DFT results

PBEsol predicts that Cl diffusion along the coherent interface of Rh(111) with Ru(0001) (domain matching at 1:1 surface unit cells, 0° twist, Ru carrying strains of -0.6% and -0.6%) (remark: the same calculation in r2SCAN missed its lab check; an idealized interface) has an energy of the substitutional Cl above the most stable state of Cl there of 0.00 eV, an energy of the pair of substitutional Cl and a vacancy on Rh sites above the most stable state of Cl there of 0.74 eV and an energy of the Cl interstitial or interstitialcy above the most stable state of Cl there of 2.53 eV. r²SCAN predicts that Cl diffusion along the Σ13 (320)[001] symmetric tilt grain boundary in fcc Cu (remark: this method missed its lab check) has an energy of the substitutional Cl above the most stable state of Cl there of 0.29 eV, an energy of the pair of substitutional Cl and a vacancy on Cu sites above the most stable state of Cl there of 0.00 eV and an energy of the Cl interstitial or interstitialcy above the most stable state of Cl there of 0.50 eV. RPBE+D4 gives Cl diffusion along the coincidence interface of Cu(111) with two sheets of graphene (matched at 12:13 surface cells, rotated by 16.1°, graphene strained by -1.5% and -1.5%) (remark: the same calculation in r2SCAN missed its lab check; an idealized interface) an energy of the substitutional Cl above the most stable state of Cl there of 0.00 eV, an energy of the pair of substitutional Cl and a vacancy on Cu sites above the most stable state of Cl there of 0.54 eV and an energy of the Cl interstitial or interstitialcy above the most stable state of Cl there of 0.54 eV.